First-principles data

| crystal | symmetry | system | lab value | theory | theoretical band gap [eV] |
|---|---|---|---|---|---|
| InAlSb₂ | R3m, #160 | +6.75% [11̄00]/[0001] shear strain | - | HSE06@PBE | 0.49 |
| HfSiO₄ | I4₁md, #109 | under 5 GPa pressure | HfSiO4 (amorphous) at ambient pressure: band gap 6.0 eV | LDA | 3.21 |